First-principles data

orthorhombic NiSi (space group Pnma), freestanding [010]-oriented nanowire, 0.8 nm in diameter,, 14 atoms/cell, cell formula Ni$_{7}$Si$_{7}$ by r2SCAN (remark: partly reconstructed from the ideal cut; magnetic here, unlike the bulk, perhaps spuriously; functionals differ widely on its moments; its moments gain little, and may vanish with more k-points) → maximum atomic magnetic moment 0.15 μB, algebraically smallest magnetic moment on any atom (largest moment defined as positive) 0.00 μB, sum of local magnetic moments per 14-atom cell 0.41 μB
amorphous Si$_{3}$N$_{4}$ film surface with NH$_{2}$ and NH site densities of 4.3 and 4.3 nm⁻², respectively, bis(ethylcyclopentadienyl)ruthenium adsorbed on a full inhibitor layer of dichlorodimethylsilane (bound by SiMe2Cl2 + H* → SiC2H6Cl* + HCl; 2.6 per nm²), less one molecule per cell,, supercell area of 1.16 nm² by ωB97M-V//r2SCAN+rVV10 (remark: not checked against measurements; one patch of a glass that a learned potential made; the slab has a lower form) → adsorption energy of the intact molecule, negative when bound -1.08 eV
ZrSiO4 (space group I41/amd), vacancy of O, charge -1, spin 1/2, about Cs symmetry, nucleus: Zr with 7 O at 2.11 to 2.29 Å, 3.56 Å from the atom with the most spin by HSE06 (remark: hardly checked against measurements for such a metal; the orbital term is left out, and may be large; the isotropic part lacks core polarization) → b(⁹¹Zr) (axial hf coupling, A∥ = a + 2b) 0.65 MHz
Ru(0001)-(2×2) with 0.25 ML of O in hcp sites, Hf atom (in C6H18HfN3; bonded to 3 N, and to O and 2 Ru of the surface) of the adsorbed product of the step Hf(NMe2)4 → Hf(NMe2)3* + NMe2*, areal coverage of 0.99 per square nanometer by PBEsol ΔSCF on r2SCAN+rVV10 geometries (remark: its lab check passed, but had no case like this; its calibration, in a metal, may not carry over; the product may have lower forms; less sure for a transition metal in a compound) → BE(Hf 4f7/2) relative to the Fermi edge with single-line experimental calibration 14.86 eV
alpha-quartz SiO$_{2}$ (space group P3$_{2}$21), pair made of an O vacancy and B incorporated on the Si sublattice (V$_{\mathrm{O}}$–B$_{\mathrm{Si}}$), total spin moment of 0 μB in the +1 charge state and 1 μB in the 0 charge state, with a metastable structure in the +1 charge state by r2SCAN (remark: other motions may carry the capture; the carrier changes its orbital on the way; one vibration describes it poorly; such barriers missed their lab check, and real ones can be far lower) → nonradiative electron capture barrier in the Marcus approximation, charge state +1 before capture 0.21 eV
SiH$_{3}$F* dissociation to SiH$_{3}$* + F* at the (110) surface of molybdenum by rev-vdW-DF2 (remark: it probably has a faster way to split) → F-Si separation at the saddle point for the dissociating bond 2.11 Å, ν‡ (magnitude of the imaginary frequency, fixed slab) 178 cm-1, net adsorbate charge at the transition state from Bader analysis -0.90 e, ΔE$_{ZPE}$‡ for the forward reaction -0.06 eV
TiN(001)/a-ZrO$_{2}$/TiN(001) stack with 5.2 extra O atoms per nm², N atom (bonded to 6 Ti at 2.10 to 2.12 Å; 4.3 Å into the electrode from the electrode's outer plane) in a stack by LAK ΔSCF on r2SCAN geometries (remark: atoms' shifts narrowly missed their lab check; one small model of the interface) → N 1s XPS peak position in binding energy (E$_{F}$ = 0, calibrated to one measured peak) 397.22 eV, relative N 1s binding energy (mean line inside the electrode set to zero) -0.01 eV
Pca2₁ Hf$_{0.5}$Zr$_{0.5}$O$_{2}$ with 12.5% Ce on the cation sites, single-domain (001) epitaxial film at 0% in-plane biaxial strain, single Hf$_{14}$Zr$_{14}$Ce$_{4}$O$_{64}$ SQS, 1 ∥ long axis, 3 ∥ polarization defined relative to the fluorite phase by r2SCAN+rVV10 (remark: not checked against measurements) → piezoelectric tensor element e33 -1.64 C/m², piezoelectric tensor element e31 -1.47 C/m², piezoelectric tensor element e32 -1.56 C/m², piezoelectric tensor element e15 -0.17 C/m², piezoelectric tensor element e24 0.68 C/m²